DFT results

compound & space group & system & functional & remark & ionization energy [eV] \\
\hline
orthorhombic PbN3Br & Pnma & (010) surface plane, 6.3 Å film & DFT-PBEsol & - & 5.90 \\
trigonal intermetallic KLi2AcBi2 & P-3m1 & (11-20) surface plane, 9.8 Å film & DFT-r2SCAN & - & 3.47 \\
trigonal Sc2Zn2O5 (scandium zinc oxide) & P-3m1 & (10-10) surface plane, 8.3 Å film & r2SCAN+D3(BJ)-ATM & - & 6.11 \\
orthorhombic Cd3HgS4 (cadmium mercury sulfide) & Pmn21 & (010) surface plane, 14.3 Å film & DFT-r2SCAN & - & 6.14 \\
tetragonal Rb3AuI2 (rubidium gold iodide) & I4/mmm & (100) surface plane, 10.2 Å film & DFT-r2SCAN & - & 5.02 \\
CaSb2O4 & C2/m & sheet, 1 layer & HISS & - & 6.06 \\
AlBN2 & R3m & (11-20) surface, 8.5 Å film & vdW-DF-cx & - & 5.08 \\
scheelite-type RbO4I & - & (001) surface plane, 12.9 Å film & DFT-r2SCAN & - & 8.04 \\
tetragonal CsAuH3 (cesium gold hydride) & I4/mmm & (100) surface plane, 6.2 Å film & DFT-PBEsol & - & 4.85 \\
orthorhombic Cd5SeTe4 & Imm2 & (100) surface plane, 9.1 Å film & DFT-PBEsol & - & 5.36 \\
In2TeSe & - & neutral Te antisite on the Se site in a sheet, 36-atom cell & DFT-HSE06 & doubtful & 6.14 \\
tetragonal silver indium selenide & - & (110) surface plane, 4.3 Å film & DFT-r2SCAN & - & 6.12 \\
tetragonal Cs2TeCl4I2 & I4/mmm & (101) surface plane, 6.3 Å film & DFT (LDA) & - & 6.14 \\
orthorhombic Al3Ga2P3Sb2 & Imm2 & (010) surface plane, 10.1 Å film & TASK & - & 4.93 \\
Cs2TeCl4Br2 & I4/mmm & (101) surface, 12.2 Å film & TASK & - & 6.13 \\
monoclinic Nb2Sn3S10 (niobium tin sulfide) & C2/m & atomically thin sheet, 2 layers & DFT-r2SCAN & - & 5.87 \\
HfGeSi2O8 & Cmm2 & (010) surface, 9.5 Å film & DFT-HSE06 & - & 7.97 \\
rhombohedral RbAgF2 (rubidium silver fluoride) & R-3m & (10-10) surface plane, 5.9 Å film & HSE03 & - & 5.72 \\
Sc5SbSe5 & - & (100) thin film, about 12 Å thick (on the ordered crystal's own axes), with Bi for the outermost Sc & optB88-vdW & - & 4.16 \\
trigonal Li2TiN2 (lithium titanium nitride) & P-3m1 & (11-20) surface plane, 9.1 Å film & DFT-r2SCAN & - & 3.82 \\
rhombohedral sodium hydrosulfide & R3m & (11-20) surface plane, 19.9 Å film & DFT-PBEsol & - & 5.44 \\
trigonal Ga3PSb2 & P3m1 & (11-20) surface plane, 4.2 Å film & DFT-PBEsol & - & 5.07 \\
monoclinic SnFBr & P21/m & atomically thin sheet, 3 layers & rVV10 & doubtful: the cells may differ in a second way, such as a distortion that only some of them made, so their differences needn't come from the stated change & 5.61 \\
ZrBrCl & - & neutral Br-on-Cl antisite in a sheet, 36-atom cell & SCAN+rVV10 & doubtful & 4.14 \\
Zr2TiS6 & C2/m & sheet, 2 layers & r2SCAN+D3(BJ) & - & 6.55 \\
KMoPO5Cl & P4/nmm & (100) surface, 6.4 Å film & r2SCAN+SOC & - & 5.23 \\
orthorhombic TiBa2S3Se & Immm & (010) surface plane, 12.2 Å film & DFT-HSE06 & - & 4.87 \\
monoclinic TiLiSi2O6 & C2/c & (001) surface plane, 9.9 Å film & DFT-PBEsol & - & 5.71 \\
Cs2ZrCl4Br2 & C2/m & (100) surface, 12.8 Å film & DFT (LDA) & - & 6.22 \\
trigonal MgRbSbBr6 & P312 & (11-20) surface plane, 7.1 Å film & SOGGA & - & 6.73 \\
cubic cesium hexachlorocerate(IV) & Fm-3m & (111) surface plane, 6.1 Å film & r2SCAN+D4 & - & 7.33 \\
orthorhombic Cs2PdS2 (cesium palladium sulfide) & Cmc21 & (100) surface plane, 3.7 Å film & HSE12+SOC & - & 4.13 \\